First-principles data

the aqueous cleavage of the Sn-O bond of Sn(CH3)(OH)2-OSn(OH)2CH3 (a cluster model of a tin-oxo resist) by OH⁻ (extra explicit H2O: 3, etchant: 1 mol/L, reaction type: hydrolysis) was studied in r²SCAN-D4/SMD//B3LYP-D4 (remark: this method missed its lab check; no saddle was found, so a constrained structure stands in for it; includes the metal's uptake of water; the metal may hold too few waters; forms with a further bridge, which can be much lower, were left out), where its Gibbs free energy of activation for Sn–O bond cleavage at 25 °C relative to the separated reactants equals -30.5 kJ mol⁻¹.
the oxidation of the Si-Si bond in the silicon cluster model Si(SiH3)2(OH)-SiH3 by H2O2 in aqueous solution (no further explicit waters, etchant at 1 mol/L, one-step oxidation) was studied in ωB97M-V/C-PCM//B3LYP-D4 (remark: this method missed its lab check; a closed shell was kept, though an open one is lower; probably too high, as this functional overestimates saddles with a long O-O bond), where its Gibbs energy of the transition state relative to the separated reactants (2 Si-O bonds form, Si-Si breaks, O-O breaks and H transfer, 25 °C) equals 150.6 kJ/mol.
Within ωB97M-V/C-PCM//B3LYP-D4, wet-chemical oxidation of the Ge-H bond in GeH(GeH3)2-H (cluster model for Ge) with an aqueous H2O2 solution (no further explicit waters, etchant at 1 mol/L, one-step oxidation) (remark: this method missed its lab check; a closed shell was kept, though an open one is lower; probably too high, as this functional overestimates saddles with a long O-O bond) is found to have a Gibbs energy of the transition state relative to the separated reactants (Ge-O forms, H-O forms, Ge-H breaks, O-O breaks and H transfer, 25 °C) of 171.0 kJ/mol.
Ge–H oxidation in Ge(GeH3)2(SiH3)–H (SiGe cluster model) by H2O2(aq) (3 additional explicit water molecules, 1 M etchant, single-step oxidation) was studied in ωB97M-V/SMD//B3LYP-D4 (remark: this method missed its lab check; probably too high, as this functional overestimates saddles with a long O-O bond), where its activation free energy ΔG‡ with respect to the isolated reactants for Ge–H/O–O cleavage and Ge–O/H–O formation with 4 H transferred at 25 °C equals 156.5 kJ mol⁻¹.
Ge–Te bond cleavage in GeH2(OH)-TeGeH3 (a cluster model of GeTe) by H3PO4 in aqueous solution (3 additional explicit water molecules, 1 M etchant, direct pathway without adduct formation) was studied in ωB97M-V/C-PCM//B3LYP-D4 (remark: this method missed its lab check; the vibrations don't confirm a saddle), where its ΔG‡ relative to separated reactants (Ge-O forming, Ge-Te breaking, 25 °C) equals 79.8 kJ mol⁻¹.
the aqueous cleavage of the Si-Br bond of SiH3-Br by OH⁻ (3 further explicit waters, etchant at 1 mol/L, direct path with no adduct) was studied in ωB97M-V/C-PCM//B3LYP-D4 (remark: this method missed its lab check; no saddle was found, so a constrained structure stands in for it; in ωB97M-V/SMD it lies below a neighboring minimum, so is no barrier from that side), where its ΔG‡ relative to separated reactants (Si-O forming, Si-Br breaking, H transfer, 25 °C) equals 33.2 kJ mol⁻¹.
HF2⁻ attack on a Ge(SiH3)2(OH)-SiH3 cluster representing SiGe with Ge–Si bond rupture in aqueous medium (3 additional explicit water molecules, 1 M etchant, direct pathway without adduct formation) was studied in PBE0-D3(BJ)/SMD//B3LYP-D4 (remark: this method missed its lab check; a structure keeps a stray imaginary mode), where its G(TS) − G(separated reactants) for Ge–F bond making, Ge–Si bond breaking and 2 H transfers at 25 °C equals 153.1 kJ mol⁻¹.
Within ωB97M-V/C-PCM//B3LYP-D4, Ge–H oxidation in GeH2(SiH3)–H (SiGe cluster model) by H2O2(aq) (3 additional explicit water molecules, 1 M etchant, single-step oxidation) (remark: this method missed its lab check; probably too high, as this functional overestimates saddles with a long O-O bond) is found to have an activation free energy ΔG‡ with respect to the isolated reactants for Ge–H/O–O cleavage and Ge–O/H–O formation with 4 H transferred at 25 °C of 175.1 kJ mol⁻¹.
Within ωB97M-V/SMD//B3LYP-D4, the aqueous oxidation of the Ge-H bond of GeH(GeH3)2-H (a cluster model of germanium) by H2O2 with NH3 (3 additional explicit water molecules, 1 M preassociated etchant, single-step oxidation) (remark: this method missed its lab check; probably too high, as this functional overestimates saddles with a long O-O bond) is found to have a Gibbs energy of the transition state relative to the separated reactants (Ge-O forms, H-O forms, Ge-H breaks, O-O breaks and H transfer, 25 °C) of 154.7 kJ/mol.
the aqueous cleavage of the Si-Cl bond of Si(SiH3)3-Cl (a cluster model of silicon after a halogen's etch) by water (helped by F⁻) (3 additional explicit water molecules, 1 M etchant, direct pathway without adduct formation) was studied in r²SCAN-D4/SMD//B3LYP-D4 (remark: this method missed its lab check; no saddle was found, so a constrained structure stands in for it), where its ΔG‡ relative to separated reactants (Si-O forming, Si-Cl breaking, H transfer, 25 °C) equals 38.0 kJ mol⁻¹.
the Si-Br cleavage reaction between the OH⁻ anion and halogen-etched silicon in aqueous media (cluster model: SiH(SiH3)2-Br) (3 additional explicit water molecules, 1 M etchant, direct pathway without adduct formation) was studied in LC-ωPBE-D3(BJ)/SMD//B3LYP-D4 (remark: this method missed its lab check; no saddle was found, so a constrained structure stands in for it), where its ΔG‡ relative to separated reactants (Si-O forming, Si-Br breaking, H transfer, 25 °C) equals 37.5 kJ mol⁻¹.